Calculated properties

compound  space group  system  theory  remark  result
NbMn4P2  P42/mnm  -  DFT-HSE06  doubtful: it includes the strain energy of another functional's geometry  formation energy 0.5 eV per atom
CsPdC<sub>2</sub>N<sub>2</sub>Br  I4/mmm  -  DFT-r2SCAN  -  calculated band gap 1.2 eV
YMnVSi<sub>2</sub>  I-4m2  neutral vanadium-site vacancy, 25-site supercell, all Δμ = 0 relative to the elemental phases  SevenNet-0 (machine-learned potential)  -  formation energy 1.3 eV
SiGe  R3  neutral hydrogen interstitial, Si-rich limit, 48-atom supercell  DFT (LDA)  doubtful: it includes the strain energy of another functional's geometry  formation energy 0.9 eV
YInAl<sub>2</sub>N<sub>4</sub>  I-4  neutral aluminum-site vacancy (site 1 of 2), 40-atom simulation cell  DFT-HSE06  -  mean outward shift of the defect site's first shell of neighbours 0.283 Å; largest shift of a host atom 0.323 Å
O1-NiO<sub>2</sub>  P-3m1  cadmium atom occupying a nickel lattice site, Cd doping level: 5.56%  MS1  -  net spin moment of the cell 2.001 μB; largest spin moment on one atom 0.262 μB
In<sub>2</sub>Ga<sub>3</sub>AsSb<sub>4</sub>  R3m  -  DFT-PBEsol  -  volume 30 Å³ per atom
RuPt<sub>5</sub>Ag<sub>4</sub>Cu<sub>4</sub>  P1  -  SevenNet-l3i5 (machine-learned potential)  -  transverse speed of sound in a polycrystal 1.725 km/s; elastic Debye temperature 234.4 K
RuPtNi<sub>2</sub>Si<sub>8</sub>  P-1  neutral nickel-site vacancy, 36-atom simulation cell  DFT-PBEsol  -  density of states within about 0.4 eV of the Fermi level 0.297 states/eV per atom
Mg<sub>2</sub>Cu<sub>4</sub>Si<sub>2</sub>S<sub>2</sub>SbTe<sub>5</sub>  P1  closely spaced impurity pair  SevenNet-l3i5+D3(BJ) (machine-learned potential)  -  interaction energy of the pair (negative for attraction) -0.054 eV
HfPdCu  P4/nmm  nickel atom occupying a palladium lattice site, substituted fraction x = 1/8  DFT-r2SCAN  -  lattice constant a 3.376 Å; lattice constant c 8.314 Å; mean distance from the doped site to its 10 nearest neighbours 2.763 Å; change in volume per atom -1.138 %
CaAu<sub>6</sub>Ge<sub>2</sub>  P4/mmm  neutral gold-site vacancy (14-fold site), 36-site supercell, all Δμ = 0 relative to the elemental phases  DFT-HSE06  doubtful: it includes the strain energy of another functional's geometry  formation energy 0.6 eV
IrNi<sub>7</sub>GeSi<sub>7</sub>  Pm  -  DFT-PBEsol  -  density of states within about 0.4 eV of the Fermi level 0.279 states/eV per atom
Li<sub>2</sub>TlI<sub>3</sub>  P-4m2  neutral thallium-site vacancy, 48-atom simulation cell  DFT-r2SCAN  -  net spin moment of the cell 0.997 μB; largest spin moment on one atom 0.049 μB
La<sub>3</sub>Pt<sub>3</sub>Ni  Imm2  -  DFT-PBEsol  without LO-TO splitting  highest zone-center phonon 224 cm⁻¹
Y<sub>4</sub>RuCu<sub>3</sub>  P4/mmm  -  DFT-PBEsol  -  volume 20 Å³ per atom